According to r2SCAN meta-GGA, Sr2ErBiO6 (space group P21/c) (remark: 4f moments left out) has a magnetic moment of 0.0 μB/atom. According to r2SCAN meta-GGA, V3WAl2C2 (space group P3m1) has a magnetic moment of 0.0 μB/atom. According to r2SCAN meta-GGA, HfPtSi (space group F-43m) has a magnetic moment of 0.0 μB/atom. At the r2SCAN meta-GGA level, K2Ca2IrO6 (space group C2/m) shows a magnetic moment of 0.0 μB/atom. At the r2SCAN meta-GGA level, L12 PuAl3 shows a magnetic moment of 0.0 μB/atom. According to HSEsol, RhZn15Sn16Sb32 (space group P-4) has a magnetic moment of 0.0 μB/atom. At the r2SCAN meta-GGA level, Ti8C4N (space group R-3m) shows a magnetic moment of 0.0 μB/atom. According to r2SCAN meta-GGA, HoGa6 (space group P4/nbm) (remark: 4f moments left out) has a magnetic moment of 0.0 μB/atom. At the GGA-PBEsol level, Sc4TeS2 (space group Cmcm) shows a magnetic moment of 0.0 μB/atom. At the r2SCAN meta-GGA level, V5Ge3C (space group P63/mcm) shows a magnetic moment of 0.0 μB/atom. According to r2SCAN meta-GGA, ordered Zr1.5Ti0.5C (space group R3m) has a magnetic moment of 0.0 μB/atom. At the r2SCAN meta-GGA level, InVO4 (space group I41/amd) shows a magnetic moment of 0.0 μB/atom. At the r2SCAN meta-GGA level, Cu12Ga3Ge (space group Pmm2) shows a magnetic moment of 0.0 μB/atom. According to r2SCAN meta-GGA, PuFeSi2 (space group Cmcm) has a magnetic moment of 0.0 μB/atom. At the rev-vdW-DF2 level, As2Te2Se (space group R-3m) shows a magnetic moment of 0.0 μB/atom. At the r2SCAN+rVV10 level, Na2Cd3Cl8 (space group R-3m) shows a magnetic moment of 0.0 μB/atom.